Relaxed structures from a DFT study of Ca on Al's site next to Zn on Al's site in AlN (P63mc)

They can include metastable forms, forms that only their symmetry keeps from distorting, and reference structures, such as a clean host or a free molecule. Many lattices were held, and may come from another functional. Learned potentials proposed many of the starting structures, and made any amorphous part.

A supercell with the defect (78 Al, 1 Ca, 80 N and 1 Zn atoms, net moment 2 μB), relaxed in HSE06:
160
Lattice="-12.4285 0 0 6.2142 -5.3817 9.9579 -1.5536 13.4542 0" pbc="T T T"
Al -7.75 4.502 0.007
Al -4.668 4.479 0.002
Al -1.569 4.502 0
Al -9.302 7.141 0.007
Al -3.134 7.142 0.005
Al -6.21 7.175 0.005
Al -10.836 9.735 0.033
Al -1.609 9.735 0.037
Al -7.755 9.854 0.002
Al -4.671 9.861 0.001
Al -9.214 12.594 0.035
Al -6.221 12.566 0.006
Al -3.227 12.589 0.038
N -7.772 -0.899 1.905
N -4.669 -0.896 1.9
N -1.565 -0.891 1.919
N -9.321 1.798 1.899
N -6.22 1.787 1.892
N -3.111 1.793 1.897
N -0.003 1.801 1.902
N -10.876 4.486 1.893
N -7.764 4.491 1.908
N -4.663 4.482 1.905
N -1.556 4.487 1.899
N -9.314 7.171 1.904
N -6.212 7.176 1.908
N -3.114 7.167 1.908
N 0.002 7.177 1.895
N -1.555 9.848 1.917
N -10.873 9.86 1.902
N -7.767 9.867 1.9
N -4.663 9.868 1.903
N -10.878 -0.913 2.054
Al -10.878 0.892 2.503
Al -7.777 0.905 2.497
Al -4.664 0.9 2.49
Al -1.55 0.907 2.495
Al -9.324 3.59 2.487
Al -6.217 3.581 2.483
Al -3.104 3.586 2.483
Al 0.002 3.591 2.489
Al -10.873 6.274 2.486
Al -7.76 6.279 2.513
Al -4.667 6.273 2.501
Al -1.55 6.276 2.484
Al -9.313 8.965 2.498
Al -6.214 8.967 2.499
Al -3.117 8.963 2.496
Al 0.002 8.963 2.509
Al -10.881 11.658 2.535
Al -7.768 11.659 2.502
Al -4.67 11.661 2.5
Al -1.559 11.656 2.523
N -9.304 -1.805 4.422
N -6.214 -1.786 4.39
N -3.112 -1.785 4.388
N -0.02 -1.807 4.417
N -7.77 0.897 4.393
N -4.661 0.896 4.388
N -1.55 0.899 4.392
N 1.551 0.913 4.407
N -9.327 3.587 4.379
N -6.212 3.574 4.372
N -3.098 3.581 4.38
N 0.001 3.592 4.389
N -7.757 6.283 4.417
N -4.658 6.274 4.409
N -1.542 6.276 4.377
N 1.552 6.275 4.376
N -9.322 8.975 4.379
N -6.213 8.975 4.398
N -3.105 8.971 4.384
N 0.004 8.97 4.4
Al -4.66 4.459 4.947
Al -3.086 7.18 4.949
Al -7.765 -0.894 4.994
Al -4.661 -0.896 4.984
Al -1.557 -0.894 4.987
Al 1.55 -0.896 4.954
Al -9.326 1.797 4.985
Al -6.215 1.788 4.982
Al -3.104 1.787 4.974
Al 0.001 1.8 4.983
Al -7.768 4.465 4.978
Al -1.549 4.483 4.971
Al 1.557 4.485 4.976
Al -9.332 7.182 4.982
Al -6.206 7.188 5.022
Al 0.008 7.172 4.978
Al -7.776 9.873 4.974
Al -4.653 9.877 4.972
Al -1.554 9.862 4.992
Al 1.56 9.863 5.002
N -7.768 4.345 6.841
N -4.65 4.445 6.842
N -3.055 7.186 6.839
N 2.998 7.244 6.842
N -6.233 -3.568 6.856
N -3.071 -3.551 6.854
N 0.004 -3.59 6.888
N 3.098 -3.572 6.895
N -7.77 -0.889 6.887
N -4.657 -0.902 6.883
N -1.547 -0.885 6.881
N 1.546 -0.899 6.868
N -6.202 1.77 6.883
N -3.101 1.78 6.874
N -0.001 1.799 6.882
N 3.094 1.771 6.88
N -1.552 4.48 6.875
N 1.553 4.484 6.879
N -6.096 7.242 6.937
N -0.008 7.176 6.873
Al -4.583 6.248 7.313
Zn -7.795 6.259 7.366
Al -6.199 9.06 7.442
Al -6.22 -1.784 7.473
Al -3.093 -1.776 7.473
Al 0.002 -1.792 7.46
Al 3.099 -1.782 7.463
Al -7.773 0.901 7.467
Al -4.653 0.888 7.467
Al -1.545 0.899 7.468
Al 1.545 0.886 7.46
Al -6.214 3.568 7.451
Al -3.095 3.567 7.45
Al 0.005 3.586 7.467
Al 3.101 3.565 7.459
Al -1.535 6.274 7.451
Al 1.546 6.284 7.458
Al -3.106 8.973 7.453
Al 0.003 8.968 7.466
Al 3.101 8.98 7.468
N -4.306 6.065 9.229
N -4.662 -4.216 9.287
N -1.566 -4.486 9.364
N 1.549 -4.484 9.371
N 4.661 -4.476 9.38
N -0.001 -1.795 9.367
N 3.1 -1.785 9.37
N -6.24 -1.74 9.368
N -3.079 -1.737 9.371
N -4.655 0.905 9.37
N -1.537 0.901 9.368
N 1.538 0.879 9.367
N 4.65 0.911 9.372
N -3.074 3.546 9.358
N 3.062 3.533 9.367
N -6.213 3.591 9.371
N 0 3.582 9.369
N 4.327 6.081 9.376
N -1.53 6.265 9.358
N 1.502 6.271 9.365
Ca -6.198 7.122 9.748
Al -0.002 -3.58 9.952
Al 3.102 -3.574 9.955
Al -6.221 -3.528 9.956
Al -3.107 -3.523 9.955
Al -4.662 -0.893 9.952
Al -6.215 1.776 9.956
